Compound	Symmetry	System	Method	Remark	Result
In-Ga-O in the amorphous phase (In:Ga at. ratio 2:1)	-	In atom (bonded to 6 O; to 5 O without the defect; 3.74 Å from the defect) at an O vacancy holding one H (charge -1; as H on metal; the missing O was bonded to 2 In and 2 Ga; nearest metals In at 1.6 Å, In at 2.0 Å, Ga at 2.2 Å, Ga at 3.0 Å and Ga at 3.3 Å)	r²SCAN	such values missed their lab check, which had only other elements; a learned potential made the glass; it may ionize in a larger cell; metals trap two of the electrons, and in HSE06 such forms are almost never as stable as charge +1; includes a lasting rearrangement of the glass	quadrupole coupling C_Q of ¹¹⁵In 155 MHz; field-gradient asymmetry η 0.18
clean Mo(110)	-	ordered monolayer of the thiol C7H8S (R-SH → RS* + ½ H2, R = benzyl)	r2SCAN+rVV10 on rev-vdW-DF2 geometries	not checked against measurements; a small difference, which magnifies errors	reaction energy per added molecule (on going from 3.58 to 4.09 per nm², negative if favourable) -2.6 eV; reaction energy per added molecule (on going from 4.09 to 4.77 per nm², negative if favourable) -2.1 eV
zinc-blende-type Al0.75Sc0.25N alloyed with Zn and Si at cation fractions of 4.17% and 4.17%, respectively	-	cell and ions relaxed to zero stress, single Al32Sc12Si2Zn2N48 SQS cell	r2SCAN+rVV10	the same calculation in HSE06 missed its lab check	calculated band gap (counting any defect levels) 2.64 eV
extra O atom at an interstitial site near the amorphous ZrO2/amorphous Al2O3 interface	-	depth 0.2 Å in a-Al2O3 from interface 2, q = 0: 1 Al, 1 O and 2 Zr neighbours, q = -2: 2 Al and 1 Zr neighbours	HSE	one site in one model; shallow levels aren't counted; the defect moves or rebonds away from this site; its depth differs with its charge	stable charge with the Fermi level at the VBM of amorphous ZrO2 0.00 e; stable charge with the Fermi level at the CBM of amorphous ZrO2 -2 e
polar o-phase (Pca21) ZrO2 (001) film with 6 layers of metal ions and vacuum on both sides	-	polar c axis, 1×2 cell, 2 OH⁻ on the P+ face and 2 H⁺ on the P− face, 2 Y_Zr + 1 V_O per 53 Å² cell, Y in the outermost cation layer of the P− face	one-shot HSE06 on r2SCAN+rVV10 orbitals and geometries	not checked against measurements; includes a lasting rearrangement of the host; sensitive to the arrangement of H; the k-mesh can miss a band edge	ionisation energy (polarization's positive face) 7.40 eV; ionisation energy (polarization's negative face) 7.29 eV; electron affinity (polarization's positive face) 2.21 eV; electron affinity (polarization's negative face) 2.10 eV; calculated band gap (counting any surface states) 5.19 eV
Si0.5Ge0.5(100)-(2×1), with one H on each dimer atom	-	etch step (*Ge)(*Si)(*SiH)GeF + HF(g) → (*Ge)(*Si)GeF2 + *SiH2 (HF breaking the Ge-Si dimer bond), at the Ge that starts bonded to F at 1.77, Si at 2.40, Si at 2.46 and Ge at 2.44 Å, whose 2.46 Å bond breaks, 1.22 nm² cell	transition-state theory on rev-vdW-DF2//r2SCAN+rVV10	r2SCAN+rVV10 missed its lab check on barriers; one random arrangement of the alloy	log10 of the rate of crossing the barrier in s⁻¹ (from the gas at 1 Torr, per free site, 25 °C) -12.8; log10 of the rate of crossing the barrier in s⁻¹ (from the gas at 1 Torr, per free site, 250 °C) -5.9; log10 of the rate of crossing the barrier in s⁻¹ (from the gas at 1 Torr, per free site, 600 °C) -2.2; log10 of the rate constant of crossing the barrier in s⁻¹ (from the adsorbed state, 25 °C) -11.2; log10 of the rate constant of crossing the barrier in s⁻¹ (from the adsorbed state, 250 °C) -0.9; log10 of the rate constant of crossing the barrier in s⁻¹ (from the adsorbed state, 600 °C) 4.5
thermal ALD of TiSi2 on Si-terminated C49-TiSi2(021) (axes a < c < b) from Ti(N(CH3)2)3Cp, then SiCl4, then H2	-	doses: 10 Pa for 2 s then 100 Pa for 10 s then 100 Pa for 10 s, with 5 s purges	a mean-field microkinetic model on optB88-vdW//rev-vdW-DF2 (worse than guessing on published processes)	this model missed its lab check; the model has no sink for the precursor's carbon, so any that stays limits growth; no growth of TiSi2, with solid SiC favoured; that may be false, as this functional puts deposition too far uphill	net Si growth per cycle (400 °C) 0.00 atoms/nm²; net Ti growth per cycle (400 °C) 0.00 atoms/nm²
α-AlF3(01-12) with one added AlF3 unit	-	ligand transfer F* + Sn(acac)2 → acac* + SnF(acac), which hands acac to the added Al atom (originally bonded to 5 F), 1.92 nm² cell	ωB97M-V//r2SCAN+rVV10	not checked against measurements	energy of the most strongly bound state found (relative to the separated reactants) -3.23 eV
fluorinated bixbyite In2O3(111) with 3.4 F/nm²	-	ligand transfer F* + Al(CH3)3 → CH3* + AlF(CH3)2, which hands CH3 to a top In atom (originally bonded to 3 O and 3 F; already with 2 CH3 in place of as many F; already 2.7 Å from its original site), cell area 1.78 nm²	ωB97M-V//r2SCAN+rVV10	r2SCAN+rVV10 missed its lab check on barriers; a higher saddle may lie on the way; other bonds change too; the reagent may bind far more strongly at the surface's O	overall barrier (largest rise from any state to a later one, desorption included) 2.79 eV
the reaction Ru(cymene)(tmm)* → Ru(CH2C(CH)CH2)(cymene)* + H* on Ru(0001) precovered with 5.0 O per nm²	-	1.59 nm² cell, cymene: p-cymene, tmm: trimethylenemethane	harmonic transition-state theory on optB88-vdW//rev-vdW-DF2	the same calculation in rev-vdW-DF2 missed its lab check on clean surfaces' barriers; the barrier may be too low, as DFT didn't follow the whole path; may be too fast, as any rise to the separated fragments isn't counted	log10 of the forward rate constant in s⁻¹ (200 °C) 8.2; log10 of the forward rate constant in s⁻¹ (300 °C) 9.1; log10 of the forward rate constant in s⁻¹ (400 °C) 9.8
a-Ga2O3	-	O atom (bonded to 3 Ga at 1.84 to 1.94 Å), quenched, defect-free, sample ID 6	LAK on r2SCAN geometries	such values missed their lab check; a learned potential made the glass	quadrupole coupling C_Q of ¹⁷O 3.38 MHz
titanium trialuminide	#139	chromium on the titanium site (Cr_Ti)	r²SCAN	-	Bader charge of Cr -0.12 e; magnetic moment of Cr 2.48 μB; relaxation volume -4.0 Å³; shortest Cr-Al distance 2.67 Å
Ti diffusion along the coincidence interface of Ru(0001) with Al-terminated α-Al2O3(0001)	-	3:1 supercell match, relative rotation 30°, with the strain (-1.6% and -1.6%) applied to Al2O3	GGA-PBEsol	the same calculation in r2SCAN missed its lab check; an idealized interface; the cell's two interfaces act on each other across the thin layer	activation energy including any defect formation (along [2-1-10]) 3.25 eV; activation energy including any defect formation (along [01-10]) 3.25 eV; activation energy in the easiest direction minus the bulk's -2.07 eV; activation energy in the easiest direction minus the bulk's, plus the segregation energy -3.37 eV
solid Pd(C11H5F6N2)(hfac) (C11H5F6N2 has SMILES FC(F)(F)c1cc(C(F)(F)F)c(-c2ccccn2)[n-]1)	-	crystal of discrete molecules packed in P-1, 8 f.u. in the primitive cell	rev-vdW-DF2	-	density 2.136 g/cm³
H interstitial in amorphous In-Zn-O (In:Zn = 2:1)	-	number of atoms: 168, sample index: 8	HISS + transition-state theory with r2SCAN prefactors	a learned potential made the glass; the activation energy is too high, to judge by measurements; corrected for the glass's own relaxation	log10 of the defect's diffusivity in cm²/s (charge +1, at 100 °C) -18.5; log10 of the defect's diffusivity in cm²/s (charge +1, at 200 °C) -14.7; log10 of the defect's diffusivity in cm²/s (charge +1, at 300 °C) -12.2; log10 of the defect's diffusivity in cm²/s (charge +1, at 400 °C) -10.5
initially bare (0001) surface of α-Al2O3 after O → 2 Cl exchange at 2.9 O sites per nm²	-	cell area 1.37 nm²	r2SCAN+rVV10	a rebuilt layer, which a real surface needn't reach	number of broken back bonds in the cell 5